Crystal; Space group; System; Method; Remark; Result; measured
a vacancy of Se in free-standing monolayer InSe; -; -; HSE06; such values missed their lab check; "donor level (+/0) above Ev 0.36 eV; donor level (+/0) below Ec 1.90 eV; (+1/0) charge transition level relative to the vacuum level -6.07 eV"; -
alpha-quartz silicon dioxide; P3₂21; iridium interstitial (Irᵢ), energetically preferred configuration in each charge state; DD-r2SCAN; not checked against measurements; "double donor level (2+/+) above Ev 4.08 eV; pressure derivative of the (+2/+1) level position above the valence-band maximum 70 meV/GPa; pressure coefficient of EC − ε(+2/+1) 59 meV/GPa"; -
Si-site In in free-standing MoSi₂N₄ single layer; -; -; r2SCAN+rVV10; "an unsure charge correction; such values missed their lab check"; "double acceptor level (-/2-) above Ev 2.48 eV; double acceptor level (-/2-) below Ec -0.58 eV; (-1/-2) charge transition level relative to the vacuum level -2.99 eV"; -
silicon carbodiimide nitride; Aea2; phosphorus dopant on a carbon site (PC); HSE06; "the host's gap may be too narrow; this method missed its lab check"; "donor level (+/0) above Ev 1.32 eV; donor level (+/0) below Ec 4.49 eV; acceptor level (0/-) above Ev 2.23 eV; acceptor level (0/-) below Ec 3.58 eV"; -
monoclinic hafnium dioxide; P2₁/c; defect pair of a niobium dopant on a hafnium site and an oxygen-site vacancy (NbHf–VO), oxygen site having 4 hafnium neighbours, mean distance 2.20 Å, excess of spin-up over spin-down worth 0 μB at charge +1 and 1 μB at charge 0; HSE06; -; "donor level (+/0) above Ev 3.89 eV; donor level (+/0) below Ec 1.83 eV"; -
wurtzite GaN; P63mc; Li on Ga's site, in its lowest form at each charge; HSE06; not checked against measurements; "acceptor level (0/-) above Ev 0.63 eV; pressure derivative of the (0/-1) level position above the valence-band maximum -7 meV/GPa; pressure coefficient of EC − ε(0/-1) 45 meV/GPa"; GaN (P63mc): defect level above the valence band = 0.75 eV (for Li, acceptor, approximate, from broad PL band assuming conduction band to acceptor recombination, photoluminescence)
β-gallia; C2/m; nitrogen dopant on an oxygen site (NO), at the O site with 3 Ga neighbors (average distance 1.91 Å), spin moment 1 μB in the +2 charge state and 0 μB in the +1 charge state, with the +1 charge state in a metastable structure; DD-r2SCAN; -; "double donor level (2+/+) above Ev 2.93 eV; double donor level (2+/+) below Ec 2.61 eV"; -
HZO; P1̄; lanthanum dopant on a hafnium site (LaHf), chemically ordered alloy; r2SCAN with HSE06 band edges + a polaron self-interaction correction; "less sure for a partly filled d or f shell; a charge may not be stable; the host's gap may be too narrow; this method missed its lab check"; "acceptor level (0/-) above Ev 0.96 eV; acceptor level (0/-) below Ec 4.42 eV"; -
Ti on W's site beside an adatom of H in free-standing monolayer 2H-WSe2; -; -; HSE06; "depends on the cell's size; the same atoms are lower as another defect; such values missed their lab check"; "donor level (+/0) above Ev -0.17 eV; donor level (+/0) below Ec 2.25 eV; (+1/0) charge transition level relative to the vacuum level -5.65 eV"; -
beta-silicon nitride; P6₃/m; defect pair of a germanium dopant on a silicon site and a nitrogen-site vacancy (GeSi–VN), at the N site with 3 Si neighbors (average distance 1.74 Å), spin moment 0 μB in the -1 charge state and 1 μB in the -2 charge state, with the -1 charge state in a metastable structure; HSE06; -; "double acceptor level (-/2-) above Ev 4.70 eV; double acceptor level (-/2-) below Ec 1.06 eV"; -
FeSi-type ruthenium monosilicide; P2₁3; iodine dopant on a silicon site (ISi); HSE06; "an unsure finite-size correction; spin-orbit coupling matters here, and is left out; a less sure level; a charge may not be stable; this method missed its lab check"; "triple donor level (3+/2+) above Ev 0.28 eV; triple donor level (3+/2+) below Ec 0.47 eV; double donor level (2+/+) above Ev 0.40 eV; double donor level (2+/+) below Ec 0.35 eV"; -
4H-silicon carbide; -; nitrogen dopant on a carbon site (NC), Wyckoff 2b site, 4-fold coordinated by Si, mean neighbour distance 1.88 Å; r2SCAN with HSE06 band edges + a hydrogenic model with r2SCAN's band mass; "the host's gap may be too narrow; this method missed its lab check"; "donor level (+/0) above Ev 3.09 eV; donor level (+/0) below Ec 0.05 eV"; SiC (4H, P63mc): defect level below the conduction band = 70 meV, or 0.07 eV (for N, donor, approximate), defect level below the conduction band = 52 meV (for N, shallow donor)